1. SrIrAs2 (space group R-3m), 193Ir Mössbauer spectrum: r2SCAN QS(Ir) 1.50 mm/s, main component Vzz of the EFG tensor at Ir 9.71 ×10²¹ V/m², ηQ(Ir) 0.00
2. AuCrO4 (space group P21/m), Mössbauer hyperfine parameters of 197Au: r2SCAN QS(Au) 1.16 mm/s, main component Vzz of the EFG tensor at Au 10.9 ×10²¹ V/m², ηQ(Au) 0.16
3. R-3m Ba3As2O8(0001) on top of I-42d SiO2(101): r²SCAN+rVV10 with HSE06 band edges barrier height for holes going from Ba3As2O8 to SiO2 3.73 eV, barrier height for electrons going from SiO2 to Ba3As2O8 2.18 eV
4. Rb4UPu3S8 (space group R-3m): r²SCAN+rVV10 saturation magnetic polarisation Js 0.46 T
5. Ta2Pt3Se8 (space group Pbam), substitutional W on the Ta site: HSE06 (remark: further charges may be stable) charge-state transition level (+1/0) referenced to the VBM 0.95 eV, donor ionization energy (+1/0) 0.22 eV
6. Hf2CoGa (space group P21/m): r2SCAN (remark: The state that began with all its spins parallel has lost its moments, and lies 20 meV per spin above this order in r2SCAN, which is far less than parallel spins do in the model. So its spins don't follow the model, and none of these values can be relied on) mean spins by Hirshfeld partitioning (Co) 0.90 μB
7. SrCoIrGe2 (space group I-4m2): r2SCAN main component Vzz of the EFG tensor at Ir 2.86 ×10²¹ V/m², ηQ(Ir) 0.30, absolute value of eQV_zz/h at the iridium nucleus 56.5 MHz, highest ν_NQR(Ir) 28.7 MHz
8. Hf3GeO8 (space group P-43m), substitutional Al on the Ge site, in the growth regime where the defect forms most readily: r²SCAN with HSE06 band edges formation energy with the Fermi level at midgap -0.12 eV
9. GaAl3N4 (space group Pm): r2SCAN (remark: signs depend on the cell's orientation) clamped-ion electro-optic coefficient r11 0.31 pm/V, clamped-ion electro-optic coefficient r31 0.10 pm/V, clamped-ion electro-optic coefficient r21 0.08 pm/V, clamped-ion electro-optic coefficient r62 0.08 pm/V
10. Ir4Si5 (space group P21/m), holes: r²SCAN+SOC (remark: The undoped crystal's own electrons and holes change the coefficient by 10 μV/K or more up to 10²¹ per cm³ at 300 K, up to 10²¹ at 600 K and up to 10²¹ at 900 K, and the second set's often at heavier doping and lower temperature too. Those values, of which some even have their sign reversed, hang on the overlap, and on giving electrons and holes the same relaxation time. HSE06 gives these bands no gap) thermoelectric power (TEP) at 900 K with doping of 1e+18 per cubic centimetre -3 μV/K, thermoelectric power (TEP) at 900 K with doping of 1e+19 per cubic centimetre -3 μV/K, thermoelectric power (TEP) at 900 K with doping of 1e+21 per cubic centimetre -5 μV/K
11. wurtzite zinc oxide (space group P63mc), substitutional vanadium on the Zn site: r²SCAN with HSE06 band edges (remark: further charges may be stable) charge-state transition level (+3/+2) referenced to the VBM 1.15 eV, charge-state transition level (+2/+1) under the CBM 0.81 eV
12. Hf2Ti2C3 (space group C2/m), neutral vacancy on the Hf sublattice, Hf-rich: r2SCAN E_f (unrelaxed) 7.76 eV